Simulation summary

Compound	Space group	Case	Method	Result
rock salt scandium monosulfide (110) surface	Fm-3m	terminated by ScS over ScS	DFT-r2SCAN	outer atoms move out from slab middle (Sc) -0.26 Å; outer atoms move out from slab middle (S) 0.09 Å
Fe1 Ge1 Mn1 (0001) surface	P-3m1	terminated by half a layer of Mn over Ge	DFT-r2SCAN	outer atoms move out from slab middle (Mn) -0.20 Å